According to DFT (PBEsol), a (100)-oriented surface of hafnium nickel silicide HfNiSi3 (Cmmm) (7.7 Å thick film) has an electron work function of 4.6 eV.
According to HSE12s, a (110)-oriented surface of rubidium lanthanum osmium oxide Rb2LaOsO6 (Fm-3m) (9.0 Å thick film) has an electron work function of 3.9 eV.
According to DFT (r2SCAN), a (110)-oriented surface of scandium cobalt antimonide Sc4CoSb (C2/c) (12.8 Å thick film) has an electron work function of 3.6 eV.
At the DFT (r2SCAN) level, the (100) surface of Co2NiAgAl4 (Cmmm) (9.1 Å film) shows an electron work function of 4.0 eV.
At the hybrid DFT (HSE06) level, the (10-10) surface of Pt2NiAl4 (R-3m) (4.8 Å film) shows an electron work function of 4.4 eV.
At the DFT (LDA) level, a (001)-oriented surface of silver copper antimonide AgCuSb (I4/mmm) (12.6 Å thick film) shows an electron work function of 4.4 eV.
According to DFT (PBEsol), a (10-10) surface slab of Mg-Y-Au compound Mg3Y2Au4 (thickness ≈ 8 Å, indices referred to the ordered cell, Pd substituted for the outermost Au) has an electron work function of 3.3 eV.
At the DFT (LDA) level, the (10-10) surface of KYTe2 (R-3m) (12.8 Å film) shows an electron work function of 4.3 eV.